ZrO₂(-111) (monoclinic, clean surface), surface Zr atom (bonded to 6 O, and to N of the adsorbate; 1.3 Å below the adsorbate-free surface's top heavy atom) beside intact adsorbed NMe3, θ = 0.75 nm⁻² by r2SCAN+rVV10 -> minimum Zr–O bond length 2.07 Å, longest Zr–O bond length 2.24 Å, bond length between surface Zr and adsorbate N 2.53 Å